First-principles data

| Compound | Symmetry | Functional | Remark | Formation energy [eV per atom] |
|---|---|---|---|---|
| ordered TaAs$_{0.75}$P$_{1.25}$ | P1 | PET-OMAD-S (machine-learned potential) | - | -0.67 |
| Y10ZnIn | I4/mmm | GGA-PBEsol | - | -0.13 |
| Al$_{2}$InLaSi | I4mm | SCAN | doubtful: it includes the strain energy of another functional's geometry | -0.38 |
| ZrTiAs2 | R-3m | r²SCAN+SOC | - | -1.12 |
| AsKLiNaS$_{4}$ | I$\bar{4}$ | HSE06 hybrid DFT | - | -0.94 |
| Ag$_{3}$In | Pmmm | LAK | doubtful: it includes the strain energy of another functional's geometry | 0.06 |
| HgK$_{2}$SSe$_{3}$Sn | Cm | PET-OMAD-S (machine-learned potential) | - | -0.68 |
| N$_{3}$Sc$_{2}$Ti | I4/mmm | RPA@r²SCAN | - | -1.95 |
| AgInZr$_{2}$ | Cmmm | HSE06 hybrid DFT | doubtful: it includes the strain energy of another functional's geometry | -0.19 |
| Mg$_{2}$OTe$_{3}$Zn$_{2}$ | Cm | DFT-LDA | doubtful: it includes the strain energy of another functional's geometry | -0.85 |
| GaIn$_{2}$Zr | I4/mmm | HSE06 hybrid DFT | - | -0.40 |
| FeGa$_{2}$S$_{4}$ | C2/m | HSE06 hybrid DFT | doubtful: it includes the strain energy of another functional's geometry | -0.66 |
| ordered K$_{0.5}$Rb$_{0.5}$NaSe | P4mm | GGA-PBEsol | - | -1.08 |
| Al3N2P | P3m1 | GGA-PBEsol | - | -0.87 |
| AuBr$_{3}$IK$_{5}$ | Cm | PET-OMAD-S (machine-learned potential) | - | -1.42 |
| AlN$_{2}$Nb$_{4}$Ru | P$\bar{6}$m2 | PET-MAD-S 1.6 (machine-learned potential) | - | -0.75 |